crystal & system & theory & remark & Fermi level, counted upwards from the conduction band minimum, at which the ion takes two electrons and parts into a neutral O vacancy and a distant ion (charge +1) [eV] \\
\hline
single F-for-O substitution in a low-density model of amorphous InGaZnO$_{4}$ at 5.24 g/cm³ & at an O site originally bonded to Zn at 2.00 Å, In at 2.04 Å, In at 2.05 Å & r2SCAN meta-GGA & a learned potential made the glass; not checked against measurements; one site in one model & 0.58 \\